Computed values

| formula | symmetry | case | functional | remark | theoretical VBM–CBM gap [eV] |
|---|---|---|---|---|---|
| LiAgAl2Se4 | I-4 | - | TASK | - | 3.67 |
| La3RuGa | Fmmm | +4.5% shear strain between [001] and [100] | r2SCAN | - | 0.00 |
| Y2Hf2Rh3 | R-3m | - | TM | - | 0.00 |
| Pd3AuZn | C2/c | - | LDA | - | 0.00 |
| AlBN2 | P3m1 | - | HSE06 | - | 5.58 |
| Cs2KZrOF5 | I4mm | - | DD-r²SCANH | - | 9.06 |
| NiOBr | Pmmn | on the lattice of TiOBr | rVV10 | - | 0.00 |
| C16H4Cl4N4 | P-1 | +1% biaxial strain in the (010) plane, other dimensions held | PBEsol0 | - | 2.95 |
| Pd7Sn3 | C2/m | - | HSE06 | - | 0.00 |
| CaAu4P2 | Cmmm | - | MS-PBEl | - | 0.00 |
| Hf3Ta2VN6 | P3m1 | - | AM05 | doubtful | 0.00 |
| Na2Li2TiS2O2 | C2/m | - | mBJ | - | 0.82 |
| PdCu8 | I4/mmm | - | r2SCAN | - | 0.00 |
| Pd5ZnBi | P4/mmm | +2% biaxial strain in the (001) plane | LDA | - | 0.00 |
| C12H4Br4O2 | P2_1/c | at 4 GPa | HSE06+D3(BJ) | - | 1.37 |
| C32H22CuN8O4S4 | P1 | at 4 GPa | rVV10 | - | 0.18 |
| Zr2Mo2CrC5 | R3m | - | HSE06 | - | 0.00 |
| C4Br4S3 | P-1 | on the lattice of C4Cl4S3 | HSE06+D3(BJ) | - | 2.38 |
| Sc4Sb2PTe | P4/mmm | - | r²SCAN+SOC | - | 0.00 |
| Ni3Au2AgPb2 | Amm2 | - | OFR2 | - | 0.00 |
| Mn3Fe3Pt2Ni2 | P4mm | - | HSE06 | - | 0.00 |
| Ti2Mo2Se3Te5 | Cm | at 8 GPa | r²SCAN+rVV10 | - | 0.00 |
| Ga2ScAl3N4P2 | Cm | -1% biaxial strain in the (001) plane | PBEsol | - | 0.00 |
| SrCa3Ni4 | P3m1 | - | PBEsol | - | 0.00 |
| AgIn2AsS2 | I-4m2 | - | LDA | - | 0.00 |
| CsNpCuS3 | Cmcm | - | r2SCAN | - | 0.82 |
| Sn2GeC | P-6m2 | - | mBEEF | - | 0.00 |
| CoPt6Sn | P4/mmm | +2% biaxial strain in the (001) plane | HSE06 | - | 0.00 |
| chalcopyrite beryllium silicon nitride | I-42d | - | HSE06@PBE | - | 4.92 |
| Ge4SiC3 | Pmm2 | at 2 GPa | TPSS | doubtful: the gap is so narrow that the bands may be crossed or inverted | 0.04 |
| Cu3P (copper(I) phosphide) | Pm-3m | - | WC | - | 0.45 |
| TaCo | Pnma | - | r²SCAN+SOC | - | 0.00 |